Calculations on a N dopant on an O site (N_O) in MgO (charge +4, Cs symmetry, local vibrational mode: the 3rd highest of 4, mainly a stretch of Mg-N) with DFT-r2SCAN (remark: its lab check passed, but had no case like this; may lie within the host's longitudinal optical band) yield a harmonic ¹⁴N → ¹⁵N isotope shift for the defect N atom of -1.7 cm-1. With ωB97M-V/C-PCM//B3LYP-D4, we obtain for the aqueous cleavage of the Si-O bond of Si(OSiH3)(CH3)2-OSiH3 (a cluster model of a low-k organosilicate) by HF with H3PO4 (3 further explicit waters, etchant at 1 mol/L, its parts already together, associative path) (remark: this method missed its lab check; the change with temperature is unreliable) a log10 of the reaction rate per bond in 1/s from the Eyring equation at 80 °C with the preassociated etchant complex at 1 M of -2.7 and a log10 of the reaction rate per bond in 1/s from the Eyring equation at 160 °C with the preassociated etchant complex at 1 M of -1.8. With r²SCAN ΔSCF on r²SCAN+rVV10 geometries, we obtain for an In atom (in C2H6In; bonded to 2 C, and to 2 N of the surface) of the adsorbed product of the step N-H* + InMe3 → N-InMe2* + CH4 on Si(100)-(2×1), with one NH2 and one H on each dimer, and every NH2 on the same side of the row (coverage 0.85 per nm²) (remark: not checked against measurements; the product may have lower forms) a ΔBE(In 3d5/2) vs. In bonded to 3 C in InMe3(g) of -2.06 eV, an In 3d5/2 ΔBE (initial state) relative to In bonded to 3 C in gaseous trimethylindium (TMIn) of -0.53 eV and a ΔEFS, final-state In 3d5/2 shift relative to In with 3 C neighbours in free In(CH3)3 of -1.53 eV. Calculations on the H-vacancy pair (H_i–V_B) in cubic BN (charge 0, spin 1, about C3v symmetry, nucleus: N with 4 B at 1.56 to 1.58 Å, 2.46 Å from the atom with the most spin, mean of 6 alike) with PBEsol on HSE06 geometries yield an isotropic part of the nitrogen-14 hyperfine tensor of 2.50 MHz, an axial part b of the ¹⁴N hyperfine interaction (A∥ = a_iso + 2b) of 1.31 MHz, a ¹⁴N NQCC of 0.23 MHz and a site spin magnetisation (Voronoi-cell integration) of 0.042 electrons.